DFT results

Formula & System & Functional & Remark & Result \\
\hline
the reaction C2H6* → 2 CH3* on Ru(10-15) & - & RPBE//rev-vdW-DF2 & not checked against measurements & energy change of the surface reaction, each species adsorbed on its own -0.43 eV \\
rhombohedral indium monoselenide & tin dopant on a selenium site, on the 3a site with 3 In neighbours at a mean 2.65 Å & r²SCAN+rVV10 with HSE06 band edges & a further charge may be stable; a charge may not be stable & lowest thermodynamically stable charge state -2 e \\
perovskite cell of 8 SrTiO$_3$ units with 4 of its strontium atoms replaced by calcium & one quasi-random cell, (001) film at +3% biaxial strain, space group Pm, pseudocubic axes a ≤ b & PBEsol & not checked against measurements; the perovskite cell's tilts and polarity may come from its cation order; for one orientation of the dopants & average cation–anion–cation bond angle between linked octahedra 158.6 deg \\
amorphous InGaZnO4 & O atom (neighbours Ga at 1.85 Å (which has 5 O), Ga at 1.86 Å (4 O), Zn at 2.11 Å (5 O)), defect-free, quenched sample 3, 1 eV broadening, energy scale calibrated to ZnO's measured peak & r²SCAN with a full core hole & such values missed their lab check; a learned potential made the glass & O K-edge XANES onset energy at σ = 0.25 Mb 532.23 eV; center of mass of the O K-edge XAS spectrum between 528 and 548 eV 538.35 eV; O K-edge XAS peak position (1st of 2 peaks) 534.6 eV; energy position of oxygen K-edge XANES peak 2 of 2 537.2 eV \\
the gas-phase dissociative ionization e⁻ + SiH2(NHMe2) → SiH2 + HNMe2⁺ + 2 e⁻ & - & r²SCAN-D4//ωB97X-D3(BJ) & not checked against measurements & thermochemical threshold at 0 K 9.47 eV \\
adsorbed SiH$_2$ on bare Ir(111) & coverage 0.98 per nm², reacted: split into SiH (on Ir) and H (on Ir), 1 Si-H bond opened & r²SCAN+rVV10 & - & nonlocal dispersion contribution to the adsorption energy -0.26 eV \\
gas-phase reaction FeCp2 + HF → FeCpF + CpH & - & CCSD(T)//PBE0-D3(BJ) & not checked against measurements; a large T1 diagnostic & reaction enthalpy at 298 K 143.6 kJ mol⁻¹ \\
substitutional H_O in the a-SiO$_2$-based stack between TaN(001) electrodes, O excess 4.0 nm⁻² & 2.6 Å from the electrode's outer plane at interface 1, at a site bonded to 1 Si + 1 Ta, 8.0×10¹³ per cm² & LAK & one site in one model & electron transfer to the electrode from the defect (QTAIM/Bader), number of electrons 0.59; Q$_{Bader}$(H) -0.74 e \\